* fluorinated (0001)-oriented alpha-phase Al2O3, fluorine areal density 15.3×10¹⁴ cm⁻², reaction AlH2* + F* + H2(g) → AlH3* + HF(g) at a top Al atom (originally bonded to 3 O and 3 F), in-plane supercell area: 1.37 nm2: r2SCAN+rVV10 (remark: not checked against measurements) reaction energy of the ligand's uptake 2.20 eV